Formula & Symmetry & Case & Functional & Remark & Result \\
\hline
Ta on Ti's site in amorphous TiSi & - & mean over sites & PBEsol on r2SCAN geometries & not checked against measurements; a learned potential made the glass & substitution energy relative to bulk Ta and bulk Ti 0.50 eV \\
gaseous Sn(SiH3)3 & - & name: tris(silyl)tin & binary-encounter-Bethe (BEB) theory on Hartree-Fock orbitals with an ωB97M-V threshold & not checked against measurements & 50 eV total electron ionisation (EI) cross-section 17.8 Å²; 70 eV total electron ionisation (EI) cross-section 17.5 Å²; 100 eV total electron ionisation (EI) cross-section 16.0 Å²; 200 eV total electron ionisation (EI) cross-section 11.5 Å²; 500 eV total electron ionisation (EI) cross-section 6.28 Å²; 1000 eV total electron ionisation (EI) cross-section 3.69 Å² \\
amorphous In-Zn-O with In:Zn = 5:1 & - & O atom (bonded to 2 In and 2 Zn; 3.30 Å from the defect) at an O vacancy holding one H (charge +1; as H on metal; the missing O was bonded to 4 In and 1 Zn; nearest metals Zn at 1.9 Å, In at 2.4 Å, In at 2.6 Å, In at 2.8 Å and In at 2.8 Å) & HSE06 on r2SCAN geometries & such values missed their lab check; a learned potential made the glass & electric quadrupole coupling constant C_Q of the O-17 nucleus -2.26 MHz \\
Ca/Ti co-substituted wurtzite GaN with cation-site fractions of 12.5% Ca and 12.5% Ti & - & 0 GPa, one Ga$_{36}$Ca$_6$Ti$_6$N$_{48}$ quasirandom supercell, spatially uniform +P to −P switching through P6_3/mmc & LDA & not checked against measurements & polarisation switching barrier 281.2 meV per formula unit; energy of the switched state referenced to the as-built state, dopants staying on the same sites -2.9 meV per formula unit; P$_s$ = ΔP/2 along the c axis 126.4 μC/cm2 \\
cubic boron arsenide (BAs) & F$\bar{4}$3m & stretched along [100], otherwise unconstrained & r²SCAN & - & small-strain Young's modulus 263 GPa \\
dissociation of adsorbed CH$_2$CCHC(CH$_2$)O into adsorbed CH$_2$CCHCCH$_2$ and O on Ni/Si-terminated NiSi(010) (b < a < c setting) & - & - & r2SCAN+rVV10//rev-vdW-DF2 & not checked against measurements & reaction energy for separately adsorbed reactants and products -1.00 eV \\
a shorted capacitor of tetragonal (P4mm) PbTiO3 (001) between Pt(001) electrodes & - & 17 cation planes thick, ending in PbO, fcc Pt strained to fit the film, abrupt single-domain model, with La in place of all the outermost cations at its top interface, polarized toward the top interface, planes counted from the interface that the polarization points away from & r2SCAN+rVV10 & not checked against measurements & avg. cation Bader charge, cation plane no. 13 1.44 e; avg. cation Bader charge, cation plane no. 14 2.31 e; avg. cation Bader charge, cation plane no. 15 1.43 e; avg. cation Bader charge, cation plane no. 16 2.28 e; avg. cation Bader charge, cation plane no. 17 1.90 e \\
LaF$_3$(0001) surface & - & ligand transfer F* + TiCl4 → Cl* + TiFCl3, which hands Cl to a top La atom (originally bonded to 9 F), 1.33 nm² slab cell & ωB97M-V//r2SCAN+rVV10 & not checked against measurements; other bonds change too & reaction energy from the separated reactants to the separated products -0.46 eV; ΔE$_{rxn}$ (separated reactants → adsorbed products, before desorption) -1.75 eV; desorption energy of the product molecule 1.29 eV \\
Heusler Pd$_2$HfAl & - & at the r2SCAN equilibrium geometry & r2SCAN + Boltzmann transport with a constant relaxation time & this method missed its lab check on Hall coefficients for a constant mean free path; the lattice has imaginary phonons at 295 K in one or more functionals & 295 K ordinary Hall coeff. (low field, − for electrons, + for holes) 0.329 ×10⁻¹⁰ m³/C \\
dried a-SiO$_2$ substrate with strained Si exposed at the surface and free OH at 1.4 groups/nm² & - & reaction SiH3Me → SiH2Me* + H* (opening one of the surface's Si-O bonds; SiH3Me = methylsilane), in-plane cell area 1.45 nm² & r2SCAN+rVV10 & one patch of a glass that a learned potential made; the slab has a lower form & partial charge of the reacting O atom at the transition state from Bader analysis -1.66 e; partial charge of the reacting H atom at the transition state from Bader analysis -0.76 e \\
1,3-dimethylimidazol-2-ylidene adsorbed on bare Cu2O(111) & - & coverage 0.81 per nm², reacted: C5H8N2O (with O from the surface, unbound) & ωB97M-V//r2SCAN+rVV10 & other products may be lower & reactive adsorption energy from the gas (negative if exothermic) -2.30 eV \\
CH$_4$ on hydroxylated β-Ga$_2$O$_3$(010) carrying 5.8 on-top and 5.8 bridging OH groups per square nanometre & - & molecular adsorption, coverage 0.73 nm⁻² & rev-vdW-DF2//r2SCAN+rVV10 & not checked against measurements & adsorption energy, defined as E(adsorbate/surface) − E(surface) − E(free adsorbate) -0.19 eV \\